Simulation summary

[r²SCAN] Sn₂TiO₄ (space group P4₂/mbc): volume per atom = 15.4 Å³ per atom
[r2SCAN+rVV10] Cs₆SeI₄ (space group R3̄c): B0 = 9 GPa
[r²SCAN] Sn₄Ni₄Dy₃ (space group Immm): formation energy per atom = -0.58 eV/atom
[HSE] Be₁₅Ge₁₆BiP₃₂ (space group P4̄): volume per atom = 17.8 Å³ per atom
[r2SCAN+D4] Ge2Sb2Se5 (space group P-3m1): volume per atom = 25.0 Å³ per atom
[r2SCAN+rVV10] Zn₂GeSe₄ (space group I4̄2m): volume per atom = 24.0 Å³ per atom
[an optimally tuned hybrid with spin-orbit coupling] YRbO₂ (space group R3̄m): calculated bandgap = 6.12 eV
[r2SCAN0] Zr₇LaBa₈O₂₄ (space group Pm3̄m): calculated bandgap = 0.00 eV
[r²SCAN] Cd₂SrAs₂ (space group P3̄m1): B0 = 53 GPa
[r2SCAN+rVV10] SnBaS₂ (space group P2₁/c): crystal density = 4.62 g/cm³, decomposition energy (negative if stable) = -15 meV atom⁻¹, cohesive energy (E_coh) = 4.49 eV/atom; vs experiment: density = 4.6298 g/cm³ (monoclinic, X-ray density)
[r2SCAN+rVV10] GaMgAgTe₃ (space group C222₁): volume per atom = 31.2 Å³ per atom
[r²SCAN] TlNbTi₂(001) surface (space group P4/mmm): r2SCAN E_ads(H₂O, molecular) = -0.86 eV